Computed values

We ran r2SCAN meta-GGA on BiLi₆KO₆ (R3̄m, #166) (at 300 K) and found that its frequency below which phonons contribute 50% of κ_L in 100 nm grains is 82 1/cm and its frequency below which phonons contribute 90% of κ_L in 100 nm grains is 356 1/cm.

When rhombohedral Fe₂S₃O₁₂ is calculated with r2SCAN+U, the pressure derivative of the highest mode frequency is 3.4 cm-1/GPa, the γ_i of the highest-frequency mode is 0.14, the lowest mode Grüneisen parameter γ_i, excluding modes below 50 cm-1 is -1.0 and the bulk modulus is 51 GPa.

We ran r2SCAN + spin-orbit coupling on TaIrSr₂O₆ (C2/m, #12) and found that its Seebeck coefficient along the maximum-conductivity direction at zero doping and T = 900 K is -912 uV/K, its thermoelectric power of the undoped crystal along its second-best conducting axis at 900 K is -680 uV/K and its S (undoped, third-best conducting axis, 900 K) is -664 uV/K.

When AlMg₃CaNa₃F₁₄ (R3̄m, #166) is calculated with r2SCAN meta-GGA, the average on-site harmonic force constant for sodium is 53 N/m, the average on-site harmonic force constant for calcium is 133 N/m, the average on-site harmonic force constant for magnesium is 214 N/m, the average on-site harmonic force constant for aluminum is 409 N/m and the average on-site harmonic force constant for fluorine is 126 N/m.

We ran r2SCAN+U on TiMn₃O₈ (P6₃mc, #186) (at 300 K) and found that its size of cubic forces relative to harmonic forces in per cent for classical thermal motion is 13, its percentage contribution of four-phonon processes to the scattering of heat-carrying phonons is 2 and its wave-like tunneling share of κ_L in percent is 2.

When electrons in Ca5Nb4O15 (P-3m1) is calculated with HSE06 + spin-orbit coupling, the thermopower at room temperature for a doping level of 1e+18 cm⁻³ is -591 uV/K, the thermopower at room temperature for a doping level of 1e+19 cm⁻³ is -399 uV/K, the thermopower at room temperature for a doping level of 1e+20 cm⁻³ is -244 uV/K and the thermopower at room temperature for a doping level of 1e+21 cm⁻³ is -121 uV/K.

When electrons in LaAl3(BO3)4 (R32) is calculated with HSE06 + spin-orbit coupling, the thermopower at 900 K for a doping level of 1e+18 cm⁻³ is -747 uV/K, the thermopower at 900 K for a doping level of 1e+19 cm⁻³ is -549 uV/K, the thermopower at 900 K for a doping level of 1e+20 cm⁻³ is -351 uV/K and the thermopower at 900 K for a doping level of 1e+21 cm⁻³ is -155 uV/K.

When BaSr2In6O12 (P-6) is calculated with r2SCAN meta-GGA, the max. phonon frequency is 597 1/cm, the highest LO phonon frequency at Γ is 595 1/cm, the average phonon frequency is 291 1/cm, the Debye temperature θ_D from the average phonon frequency is 559 K, the largest gap in the phonon spectrum is 0 1/cm and the ZPE is 54.2 meV atom⁻¹.